Calculated properties

compound  system  functional  remark  thermochemical threshold at 0 K [eV]
gas-phase dissociative ionization e⁻ + GaH(NMe2)2 → GaH(NMe2)⁺ + NMe2 + 2 e⁻  -  CCSD(T)//ωB97X-D3(BJ)  not checked against measurements  9.88
electron-impact cracking of IrF(CO)3 gas to IrF(CO)2⁺ + CO + 2e⁻  -  CCSD(T)//ωB97X-D3(BJ)  not checked against measurements  11.05
gas-phase dissociative electron attachment e⁻ + SeCl(OtBu) → SeCl + OtBu⁻  -  PBE0-D3(BJ)//ωB97X-D3(BJ)  not checked against measurements  0.64
gas-phase ion-pair formation e⁻ + V(NtBu)I3 → VI3⁻ + NtBu⁺ (rearranged) + e⁻  -  PBE0-D3(BJ)//ωB97X-D3(BJ)  not checked against measurements; the double hybrid and the other functionals disagree  6.37
gas-phase dissociative ionization e⁻ + Mo(CO)5(thf) → Mo(CO)4(thf) + CO⁺ + 2 e⁻  thf: tetrahydrofuran  PBE0-D3(BJ)//ωB97X-D3(BJ)  not checked against measurements  15.52
gas-phase dissociative ionization e⁻ + AsH(OiPr)2 → AsH(OiPr) + OiPr⁺ (rearranged) + 2 e⁻  -  CCSD(T)//ωB97X-D3(BJ)  not checked against measurements  8.94
gas-phase dissociative ionization e⁻ + CoEt(CO)4 → Co(CO)4⁺ + C2H5 + 2 e⁻  -  r2SCAN-D4//ωB97X-D3(BJ)  not checked against measurements; the double hybrid and the other functionals disagree; a ground state's spin is unsure  9.66
gas-phase dissociative ionization e⁻ + Ga(MeCp)Me → GaMe⁺ + MeCp + 2 e⁻  -  CCSD(T)//ωB97X-D3(BJ)  not checked against measurements  9.09
gas-phase dissociative ionization e⁻ + InMe2(SMe) → InMe2 + SMe⁺ (rearranged) + 2 e⁻  -  CCSD(T)//ωB97X-D3(BJ)  not checked against measurements  11.05
the gas-phase dissociative ionization e⁻ + Mg(EtCp)(NH2) → Mg(EtCp) + NH2⁺ + 2 e⁻  -  r2SCAN-D4//ωB97X-D3(BJ)  not checked against measurements  14.43
gas-phase dissociative ionization e⁻ + MgCl(NMe2) → MgCl + NMe2⁺ (rearranged) + 2 e⁻  -  r2SCAN-D4//ωB97X-D3(BJ)  not checked against measurements  8.53
gas-phase dissociative electron attachment e⁻ + MoO2H(iPr-amd) → Mo(O)H(iPr-amd)⁻ + O  iPr-amd: N,N'-diisopropylacetamidinato  B2GP-PLYP-D3(BJ)//ωB97X-D3(BJ)  not checked against measurements  6.08